Within r2SCAN, Ca<sub>6</sub>ZnGa<sub>5</sub> (space group Cmmm, no. 65) is found to have a colour CIELAB (L*) of 83, a colour CIELAB (a*) of 4, a colour CIELAB (b*) of 8 and a colour CIELAB (C*) of 9.